[PBEsol+DMFT] V₂N (P4₂/mnm): computed E_g = 0.00 eV
[hybrid DFT (HSE06)] MnP-type RhSb(001) slab, film thickness 12.6 Å: computed E_g = 0.00 eV
[DFT-PBEsol] Cs2BaI4 (C2/m): computed E_g = 3.18 eV
[DFT (r2SCAN)] Ca4AuSnN2 (Amm2), (010) surface, 5.2 Å film: computed E_g = 0.00 eV
[DFT (r2SCAN)] Cs₂CeI₃Br₃ (P1): computed E_g = 0.94 eV
[hybrid DFT (HSE06)] Y₂GeSb(001) slab (Cmcm), film thickness 8.2 Å: computed E_g = 0.00 eV
[TASK] NiAs-type MgTe(112̄0) slab (P6₃/mmc), film thickness 12.5 Å: computed E_g = 3.62 eV [experiment: bulk MgTe (phase not stated): band gap 3.6 eV]
[PBEsol+DMFT] Ag2V3S6Te (P-62m): computed E_g = 0.00 eV
[DFT (r2SCAN)] Mg2CuNiGe2, (010) film, about 12 Å thick ({001} on the underlying tetragonal axes), with Zn for the outermost Mg: computed E_g = 0.00 eV
[DFT (r2SCAN)] K₅H₄F (Immm): computed E_g = 4.06 eV
[hybrid DFT (HSE06)] Mg₂ZnTe₃(010) slab (Cc), film thickness 13.4 Å: computed E_g = 3.01 eV
[r²SCAN+rVV10] YMn₃AlGa₃O₁₂ (R3̄) (remark: not the ground state): computed E_g = 2.86 eV
[PBEsol+DMFT] Ta2Nb5 (R-3m): computed E_g = 0.00 eV
[hybrid DFT (HSE06)] MgGa2Al2 (I4/mmm): computed E_g = 0.00 eV
[HSEsol] RhPt₂Al₄ (C2/m): computed E_g = 0.00 eV
[optB88-vdW] La3N2S (P-3m1): computed E_g = 0.00 eV